Calculations on C10H10BrClN2OS (P-1) with r²SCAN+rVV10 yield a number of 2p electrons per nitrogen atom in filled states of 3.6, a VBM-referenced center of mass of the occupied N 2p partial DOS of -6.54 eV, a number of 3p electrons per sulfur atom in filled states of 4.4, a VBM-referenced center of mass of the occupied S 3p partial DOS of -1.62 eV, a number of 4p electrons per bromine atom in filled states of 5.0 and a VBM-referenced center of mass of the occupied Br 4p partial DOS of -2.42 eV.